## unsupported 8-cation-layer (011) slab cleaved from ferroelectric o-Hf0.5Zr0.5O2 (Pca21), polar axis c, Hf and Zr in alternate planes, with 3 H2O taken up on each face and 1 × (H⁺ taken off on the positive face and H⁺ added on the negative face) per 37 Å² cell
r2SCAN+rVV10 results
remark: not checked against measurements
average cation–H2O bond length for 1-fold coordinated H2O on the negative polar surface: 2.42 Å
mean atoms-in-molecules (AIM) charge of H2O linked to 1 cation on the negatively poled face: 0.00 e

## unsupported (-101) nanosheet comprising 8 cationic layers of m-HfO2 (P21/c), with 2 H2O taken up on each face per 35 Å² cell
r2SCAN+rVV10 results
remark: not checked against measurements
⟨M–H2O⟩ bond length for surface H2O on 1 metal center: 2.25 Å
average q_Bader of surface H2O bound to 1 cation: 0.02 e

## free-standing slab model of the anatase (I41/amd) TiO2 (100) surface containing 8 cation layers, 2×1 cell, with 7 HF taken up on each face per 72 Å² cell
r2SCAN+rVV10 results
remark: not checked against measurements
⟨M–H2O⟩ bond length for surface H2O on 1 metal center: 2.07 Å
average q_Bader of surface H2O bound to 1 cation: 0.10 e
average net Bader charge of surface OH3 not coordinated to any cation: 0.81 e

## unsupported (100) thin film of β-phase (C2/m) Ga2O3 with a thickness of 6 cation layers, indexed on a 12.2 × 3.0 × 5.8 Å cell, 2×1 cell, with 2 HCl taken up on each face per 35 Å² cell
r2SCAN+rVV10 results
remark: not checked against measurements
⟨M–H2O⟩ bond length for surface H2O on 1 metal center: 2.03 Å
average q_Bader of surface H2O bound to 1 cation: 0.04 e